{"compound": "beta-silicon nitride", "space_group": "P6₃/m", "system": "P substituting for Si, Cs geometry, charge q = -1", "method": "r2SCAN meta-GGA", "remark": "further local modes may be missing", "mean distance from P to 3 N neighbours (for the defect's P) [Å]": 1.755, "net spin moment [μB]": 0}